We ran GW (G0W0@PBE) on monoclinic La2NaTe4Tl (P2/m) and found that its computed smallest direct gap is 1.981 eV.
We ran SevenNet-l3i5 (machine-learned potential) on rhombohedral Ba2CuFO2 (R-3m) and found that its elastic constant C44 is 12.02 GPa, its Poisson's ratio (Hill average) is 0.373, its longitudinal speed of sound in a polycrystal is 3.434 km/s, its transverse speed of sound in a polycrystal is 1.546 km/s and its elastic Debye temperature is 183.4 K.
When tetragonal DyGeMn2Si (I4mm) is calculated with PBEsol+DMFT (remark: 4f levels left out), the computed band gap is 0.0 eV.
We ran TASK on rhombohedral perovskite KNbO3 (uniaxial strain ε = +1% along [1-100]) (remark: doubtful: the cells may differ in a second way, such as a distortion that only some of them made, so their differences needn't come from the stated change) and found that its computed smallest direct gap is 3.978 eV.
We ran r2SCAN+SOC on Al3GaN2PAs (Cm) and found that its volume is 15 Å³ per atom.
When LiCuS (Cmcm) is calculated with DFT-PBEsol, the highest zone-centre vibration of the computed cell is 366.7 cm⁻¹.
When rhombohedral Ag3As2K3 (R-3m) is calculated with hybrid DFT (HSE06), the computed band gap is 1.7 eV.
We ran DFT (LDA) on BaMg2In2 (I4/mmm) and found that its density of states within about 0.2 eV of the Fermi level is 0.529 states/eV per atom.
We ran hybrid DFT (HSE06) on tetragonal HgMoRu (I4mm) (remark: without LO-TO splitting) and found that its highest zone-center phonon is 250 cm⁻¹.
When RhAlCl6 (C2) is calculated with DFT (LDA), the computed smallest direct gap is 1.828 eV.
We ran DFT-PBEsol on CaPtAuIn (R3m) (on the lattice of SrPtAuIn) and found that its resistivity times mean free path, ρλ (in the basal plane) is 9.999 10⁻¹⁶ Ω m² and its resistivity times mean free path, ρλ (along c) is 27.47 10⁻¹⁶ Ω m².
We ran MACE-MPA-0 (machine-learned potential) on tetragonal Au5SbSi (P4/mmm) (remark: without LO-TO splitting) and found that its highest zone-center phonon is 220 cm⁻¹.
We ran hybrid DFT (HSE06) on tetragonal Cd2GaLiS4 (I-42m) (remark: doubtful: two programs disagree under PBEsol) and found that its shortest distance from S to its first shell of neighbours is 2.291 Å.
We ran hybrid DFT (HSE06) on tetragonal Ba2CuO2Se (P4/mmm) (remark: doubtful) and found that its density of states within about 0.4 eV of the Fermi level is 0.264 states/eV per atom.
We ran hybrid DFT (HSE06) on tetragonal Cs2GeMgTe4 (I-42m) and found that its computed band gap is 1.8 eV.
We ran DFT (r2SCAN) on Pd2GeSb (Pmc21) (on the lattice of Rh2GeSb) and found that its phonon-limited resistivity at 300 K is 24 μΩ cm.
When orthorhombic C6GeSi5 (C222) is calculated with DFT-PBEsol, the shear modulus (Hill average) is 180.3 GPa, the Young's modulus (Hill average) is 422.8 GPa, the Poisson's ratio (Hill average) is 0.173, the Vickers hardness (empirical estimate) is 27.22 GPa and the longitudinal speed of sound in a polycrystal is 11.06 km/s.
When rhombohedral Pt3Se5Te (R3) is calculated with r2SCAN+rVV10, the computed band gap is 0.0 eV.
We ran PET-OMAD-S+D3(BJ) (machine-learned potential) on triclinic Ag2BGaSe3Te (P1) and found that its shear modulus (Hill average) is 21.06 GPa, its Young's modulus (Hill average) is 56.54 GPa, its highest zone-centre vibration of the computed cell is 576.4 cm⁻¹, its energy of mixing from Ag2GaBSe4 and Ag2GaBTe4 in the I-4 structure is 0.628 meV/atom, its Poisson's ratio (Hill average) is 0.343 and its longitudinal speed of sound in a polycrystal is 3.712 km/s.
When orthorhombic As2In6P3Sb (Pmm2) is calculated with DFT-PBEsol, the formation energy is -0.2 eV per atom.
When hexagonal InS2Ta (P-6m2) (uniaxial strain ε = -1.2% along [0001]) is calculated with DFT (r2SCAN), the density of states within about 0.2 eV of the Fermi level is 0.320 states/eV per atom, the mean Fermi velocity is 5.207 10⁵ m/s, the Drude plasma energy (mean over directions) is 3.559 eV, the Drude plasma energy (in the basal plane) is 3.870 eV, the Drude plasma energy (along c) is 2.837 eV and the resistivity times mean free path, ρλ (mean over directions) is 23.00 10⁻¹⁶ Ω m².
We ran DFT (r2SCAN) on B2NP (R3m) and found that its lowest optical phonon at the zone centre (negative if imaginary) is 202.4 cm⁻¹.
We ran MS2 on rutile MoO2 (P4_2/mnm) and found that its magnetic moment is 0.7 μB per atom.
We ran PET-OMat-S (machine-learned potential) on cubic Ga4MgO8Zn (F-43m) and found that its mean lattice thermal conductivity at 300 K is 16.61 W/(m K) and its mean lattice thermal conductivity at 300 K with a single isotope of each element is 16.83 W/(m K). In the lab, Zn0.5Mg0.5Ga2O4 (alloy, spinel, Fd-3m) shows a thermal conductivity of 10.34 W/(m K) (single crystal, 298 K).
When tetragonal Cs4Na4PoTe3 (I4mm) is calculated with hybrid DFT (HSE06), the volume is 41 Å³ per atom.
When CsGeSb (P3m1) is calculated with DFT-PBEsol (remark: without LO-TO splitting), the highest zone-center phonon is 202 cm⁻¹.
When trigonal I2Zn (P-3m1) (with the lattice vectors of ZnAt2) is calculated with BEEF-vdW, the lowest optical phonon at the zone centre (negative if imaginary) is -38.47 cm⁻¹.
We ran G0W0+BSE on tetragonal ordered Ge0.5Si0.5O2 (I4_1md) (uniaxial strain ε = -1% along [110]) and found that its refractive index at 589 nm with excitons is 1.900.
We ran DFT (r2SCAN) on tetragonal GeHgRb2Se4 (I-42m) and found that its hole mass (harmonic mean over directions) is 0.766 m_e.
We ran MS-PBEl on tetragonal AsPd5Sn (P4/mmm) and found that its density of states within about 0.2 eV of the Fermi level is 0.450 states/eV per atom.
When Mo2Al (P-3m1) is calculated with SevenNet-l3i5 (machine-learned potential), the formation energy is -0.1 eV per atom.
When rhombohedral IrKSe2 (R3m) is calculated with HISS+SOC, the computed band gap is 2.4 eV.